First-principles data

compound	system	theory	remark	result
Ru substituting on the Si site at the (211) twin interface in C11b-type MoSi2	one impurity atom per 0.85 nm²	RPBE	not checked against measurements; the solute relaxes over 1 Å off that site	solute segregation energy to the energetically preferred site from a substitutional site in bulk MoSi2 (negative if bound) -2.56 eV
Al-for-Si substitution at the coincidence interface of Ru(0001) on tetragonal MoSi2(110)	on the most compressed Si site, 1 solute/1.24 nm², 7:19 surface cells, twisted by 4.2°, Ru strained by 1.6% and 1.3% in plane	r2SCAN meta-GGA	not checked against measurements; an idealized interface, with no sites tried inside the Ru	energy of the segregated solute minus that of the solute on a substitutional site in bulk MoSi2 0.03 eV
C substituting for Si at the coincidence interface of tetragonal MoSi2(110) with Ta-terminated WC-type TaN(0001)	substituting for Si 0.3 Å from the interface plane, one solute atom per 0.71 nm², matched at 4:9 surface cells, rotated by 0.1°, TaN strained by 2.8% and 2.5%	r2SCAN meta-GGA	not checked against measurements; an idealized interface, with no sites tried inside the TaN; the solute relaxes over 1 Å off that site	energy of the segregated solute minus that of the solute on a substitutional site in bulk MoSi2 -2.20 eV
P_Mo at the coincidence interface of tetragonal MoSi2(110) with TiN(001)	1 solute per 1.06 nm², 6:12 surface unit cell match, twist angle 1.7°, TiN strain 2.7% and -3.8%	DFT (PBEsol)	not checked against measurements; an idealized interface, with no sites tried inside the TiN; the solute relaxes over 1 Å off that site	solute segregation energy to the energetically preferred site from a substitutional site in bulk MoSi2 (negative if bound) -3.64 eV
Al in place of Si at the CSL interface of tetragonal MoSi2(110) with β-Si3N4(0001)	1 solute per 0.53 nm², 3:1 surface unit cell match, twist angle 29.9°, Si3N4 strain 3.1% and 2.8%	RPBE	not checked against measurements; an idealized interface, with no sites tried inside the Si3N4	solute segregation energy to the energetically preferred site from a substitutional site in bulk MoSi2 (negative if bound) -0.11 eV